crystal & space group & functional & largest local spin magnetic moment μ_spin [μB] \\
\hline
AcMnTeO6 & P-31c & HSE03 & 3.764 \\